Simulation summary

We ran DFT-LDA on ordered MgS0.25Se0.25Te0.5 in P4mm, tetragonal and found that its average electron effective mass is 0.25 m0.